Calculated properties

Calculations on C54-titanium disilicide with r²SCAN yield a formation enthalpy of -0.5 eV atom⁻¹. In the lab, TiSi2 (Fddd) shows a formation enthalpy of -42.9 kcal/mol, or -0.62 eV/atom (298 K).
Calculations on the (010) face of W4VSi10 (Fmmm) (slab thickness = 7.8 Å) with HISS yield a theoretical electronic band gap of 0.0 eV.
Calculations on Ni3Fe5 (Cmmm) with r²SCAN (remark: doubtful: it relaxed to a cell whose proportions differ from the given one's by over 8%) yield a formation enthalpy of 0.0 eV atom⁻¹.
Calculations on MgZrRuRh (F-43m) with GGA-PBEsol yield a theoretical electronic band gap of 0.0 eV.